Task: estimate the r²SCAN+rVV10 result for a free-standing (111) film of 6 cation layers cut from monoclinic (P21/c) Hf0.5Zr0.5O2 (Hf and Zr in alternate planes, bare, doped with 1 Sr for Hf and 1 O vacancy per 49 Å² cell, dopants in the second cation layer) (remark: this method missed its lab check).
Answer: dopant segregation energy referenced to the mid-film site, negative when segregation is favored -1.227 eV per Sr

Q: What does r²SCAN on r²SCAN+rVV10 geometries give for a slab model of the antipolar orthorhombic Pbca ZrO2 (001) surface (free-standing, 6 cation layers) (indexed on a 10.1 × 5.3 × 5.1 Å cell, bare, doped with 1 Sr for Zr and 1 O vacancy per 53 Å² cell, dopants in the outermost cation layer) (remark: the same calculation in r2SCAN+rVV10 missed its lab check; the doped film is only metastable with the dopants in the middle; includes a rearrangement of a face with the dopants in the middle)?
A: The dopant segregation energy referenced to the mid-film site, negative when segregation is favored is -1.970 eV per Sr.